crystal & space group & case & functional & result \\
\hline
Fe4TiSi3 & P4/mmm, tetragonal & +1% biaxial strain parallel to (001) & GGA-PBEsol & density of states within about 0.2 eV of the Fermi level 0.257 states/eV per atom; energy relative to the unstrained cell 3.269 meV/atom; mean in-plane stress, positive in tension 5.099 GPa \\
ZrCuGe2 & P4/nmm, tetragonal & - & SCAN & density of states within about 0.2 eV of the Fermi level 0.395 states/eV per atom \\